Computed values

bare Ru(0001) versus amorphous SiO2 with 4.1 OH per nm², initial uptake of RuO4 after the inhibitor CF3COOH (100 Pa; a layer with a one-molecule gap in each cell wherever it stays), precursor at 10 Pa by transition-state theory on r²SCAN+rVV10 (no better than guessing on published processes) (remark: this method missed its lab check on sticking probabilities; first steps on ideal surfaces, not a film's selectivity; one patch of a glass that a learned potential made; the limits are for a further step that takes 1 s or no time; the slab has a lower form; this approach missed its lab check on selectivity) -> lower bound on log10(r_uptake on Ru(0001) / r_uptake on SiO2) at 150 °C 2.0, upper bound of log_10(r_Ru(0001)/r_SiO2), r = uptake rate, at 150 °C 14.1